Computed values

crystal, system, functional, remark, "log10 of the prefactor in s⁻¹ (including the zero-point term, 25 °C)", "log10 of the rate constant in s⁻¹ (once the molecule is beside the bond, 400 °C)", "log10 of the rate per bond in s⁻¹ (in equilibrium with the gas at 1 bar, 400 °C)", "log10 of the prefactor in s⁻¹ (including the zero-point term, 400 °C)", "log10 of the rate constant in s⁻¹ (once the molecule is beside the bond, 900 °C)", "log10 of the rate per bond in s⁻¹ (in equilibrium with the gas at 1 bar, 900 °C)"
hydrogenated amorphous silicon carbonitride (SiCN:H) with 39% H (modelled as Si36N22C28H54), "reaction Si-C + HBr → Si-Br + H-C of one molecule with one Si-C bond, at one 1.92 Å bond picked for a low transition state, with the attacked Si bonded to 2 N and 2 C, and the leaving C to 1 H and 3 Si at angles of 93°, 102° and 146° to the bond", transition-state theory on r2SCAN+rVV10, not checked against measurements; the glass is a bond-switching model; the highest of 2 saddles; no tunnelling or back reaction, 13.5, 10.6, 7.3, 13.0, 11.5, 6.8
porous organosilica glass (SiCOH) with Me/Si = 2/3 (simulation cell: Si27C18O45H54), "reaction Si-O + HBr → Si-Br + H-O of one molecule with one Si-O bond, for one 1.64 Å Si–O bond selected for low transition-state energy, attacked Si coordinated by 3 O and 1 C, leaving O by 2 Si, Si–O–Si angle 133°", transition-state theory on r2SCAN+rVV10, "not checked against measurements; the glass is a bond-switching model; rough, as the saddle's unstable mode wasn't resolved; no tunnelling or back reaction", 10.8, 1.8, -2.4, 11.3, 6.0, 0.8